Calculated properties

| compound | space group | system | functional | remark | result |
|---|---|---|---|---|---|
| Rh₃P₂ | No. 115 | r2SCAN lattice parameters and atomic positions | r2SCAN meta-GGA | the lattice has imaginary phonons at 295 K in one or more functionals | ballistic conductance per area (across the (001) plane) 0.537 ×10¹⁵ S/m²; ballistic conductance per area (across the (100) plane) 0.484 ×10¹⁵ S/m²; ballistic conductance per area (across the (110) plane) 0.464 ×10¹⁵ S/m²; ballistic conductance per area (across the (101) plane) 0.477 ×10¹⁵ S/m²; ballistic conductance per area (across the (111) plane) 0.466 ×10¹⁵ S/m² |
| Li2IrIn | F-43m | - | r2SCAN+SOC | not checked against measurements | ballistic conductance per area (across the (001) plane) 0.644 ×10¹⁵ S/m²; ballistic conductance per area (across the (110) plane) 0.625 ×10¹⁵ S/m²; ballistic conductance per area (across the (111) plane) 0.620 ×10¹⁵ S/m²; ballistic conductance per area (mean over all planes) 0.633 ×10¹⁵ S/m² |
| LuPd2Si2 | I4/mmm | r2SCAN structure | HSE06 hybrid DFT | - | ballistic conductance per area (across the (001) plane) 0.832 ×10¹⁵ S/m²; ballistic conductance per area (across the (100) plane) 0.576 ×10¹⁵ S/m²; ballistic conductance per area (across the (110) plane) 0.549 ×10¹⁵ S/m²; ballistic conductance per area (across the (101) plane) 0.630 ×10¹⁵ S/m²; ballistic conductance per area (across the (111) plane) 0.573 ×10¹⁵ S/m² |
| B2 MgAg | Pm-3m | - | RPBE | not checked against measurements | ballistic conductance per area (across the (001) plane) 0.776 ×10¹⁵ S/m²; ballistic conductance per area (across the (110) plane) 0.777 ×10¹⁵ S/m²; ballistic conductance per area (across the (111) plane) 0.826 ×10¹⁵ S/m²; ballistic conductance per area (mean over all planes) 0.791 ×10¹⁵ S/m² |
| PdSe | P42/m | r2SCAN structure | r2SCAN+SOC | its Fermi surface is small, so slight doping could change this greatly; it has a gap, or nearly one, in some functional, so may be no metal | ballistic conductance per area (across the (001) plane) 0.0177 ×10¹⁵ S/m²; ballistic conductance per area (across the (100) plane) 0.0162 ×10¹⁵ S/m²; ballistic conductance per area (across the (110) plane) 0.0162 ×10¹⁵ S/m²; ballistic conductance per area (across the (101) plane) 0.0165 ×10¹⁵ S/m²; ballistic conductance per area (across the (111) plane) 0.0163 ×10¹⁵ S/m² |
| Sr₃Al₂Si₂ | No. 71 | r2SCAN-optimized geometry with lattice parameters a < b < c | r2SCAN+SOC | - | ballistic conductance per area (across the (001) plane) 0.0467 ×10¹⁵ S/m²; ballistic conductance per area (across the (100) plane) 0.239 ×10¹⁵ S/m²; ballistic conductance per area (across the (010) plane) 0.176 ×10¹⁵ S/m²; ballistic conductance per area (across the (110) plane) 0.228 ×10¹⁵ S/m²; ballistic conductance per area (across the (101) plane) 0.234 ×10¹⁵ S/m²; ballistic conductance per area (across the (011) plane) 0.172 ×10¹⁵ S/m² |
| LiIrGa₂ | No. 225 | r2SCAN lattice parameters and atomic positions | HSE06 hybrid DFT | - | ballistic conductance per area (across the (001) plane) 0.900 ×10¹⁵ S/m²; ballistic conductance per area (across the (110) plane) 0.881 ×10¹⁵ S/m²; ballistic conductance per area (across the (111) plane) 0.892 ×10¹⁵ S/m² |
| HgIn | No. 166 | r2SCAN lattice parameters and atomic positions | r2SCAN meta-GGA | - | ballistic conductance per area (across the (0001) plane) 0.971 ×10¹⁵ S/m²; ballistic conductance per area (across the (10-10) plane) 0.873 ×10¹⁵ S/m²; ballistic conductance per area (across the (11-20) plane) 0.852 ×10¹⁵ S/m²; ballistic conductance per area (across the (10-11) plane) 0.884 ×10¹⁵ S/m² |
| Sc4Ir7Ge6 | Im-3m | r2SCAN structure | r2SCAN+SOC | - | ballistic conductance per area (across the (001) plane) 0.274 ×10¹⁵ S/m²; ballistic conductance per area (across the (110) plane) 0.296 ×10¹⁵ S/m²; ballistic conductance per area (across the (111) plane) 0.304 ×10¹⁵ S/m² |
| Lu3Ir2Ge3 | Cmcm | r2SCAN structure, axes a < b < c | HSE06 hybrid DFT | - | ballistic conductance per area (across the (001) plane) 0.247 ×10¹⁵ S/m²; ballistic conductance per area (across the (100) plane) 0.361 ×10¹⁵ S/m²; ballistic conductance per area (across the (010) plane) 0.229 ×10¹⁵ S/m²; ballistic conductance per area (across the (110) plane) 0.351 ×10¹⁵ S/m²; ballistic conductance per area (across the (101) plane) 0.357 ×10¹⁵ S/m²; ballistic conductance per area (across the (011) plane) 0.229 ×10¹⁵ S/m² |
| LuAgSn | No. 186 | r2SCAN lattice parameters and atomic positions | r2SCAN+SOC | - | ballistic conductance per area (across the (0001) plane) 0.0827 ×10¹⁵ S/m²; ballistic conductance per area (across the (10-10) plane) 0.134 ×10¹⁵ S/m²; ballistic conductance per area (across the (11-20) plane) 0.138 ×10¹⁵ S/m²; ballistic conductance per area (across the (10-11) plane) 0.126 ×10¹⁵ S/m² |
| Heusler ScNi₂In | - | r2SCAN lattice parameters and atomic positions | LAK | - | ballistic conductance per area (across the (001) plane) 0.719 ×10¹⁵ S/m²; ballistic conductance per area (across the (110) plane) 0.814 ×10¹⁵ S/m²; ballistic conductance per area (across the (111) plane) 0.877 ×10¹⁵ S/m² |